Simulation summary

formula & system & functional & remark & log10 of the uptake rate on oxidised TiN over that on HfO2 (150 °C) & log10 of the uptake rate on oxidised TiN over that on HfO2 (250 °C) \\
\hline
TiN(111) with a full O layer on the sites of the next N layer and one third of the O terminated by H, versus amorphous HfO2 (6.7 OH/nm²) & initial uptake of tetrakis(dimethylamido)hafnium after the inhibitor (dimethylamino)trimethylsilane (100 Pa; a layer with a one-molecule gap in each cell wherever it stays), partial pressure of the precursor: 10 Pa & transition-state theory on r²SCAN+rVV10 (no better than guessing on published processes) & this method missed its lab check on sticking probabilities; first steps on ideal surfaces, not a film's selectivity; one patch of a glass that a learned potential made; this approach missed its lab check on selectivity; uptake on HfO2 is rough; uptake on oxidised TiN is rough & 0.0 & 0.0 \\